a-SiO2 with OH coverage of 4.1 nm⁻², Si atom (in C2H8NOSi; bonded to H, O and N, and to O of the surface) of the adsorbed product of the step O-SiH(NMe2)2* + H2O → O-SiH(NMe2)(OH)* + HNMe2 (earlier: SiH(NMe2)3 binds at O-H and loses NMe2 as HNMe2), surface concentration Γ = 0.69 nm⁻² | r²SCAN+rVV10 (remark: one small patch, and a learned potential made the glass; the surface is metastable, as it has a lower form; the product may have lower forms) | bond length d(Si-H): 1.47 Å | bond length d(Si-O): 1.65 Å | bond length d(Si-N): 1.70 Å | bond length between adsorbate Si and surface O: 1.64 Å | height above the topmost non-hydrogen atom of the adsorbate-free surface: 1.0 Å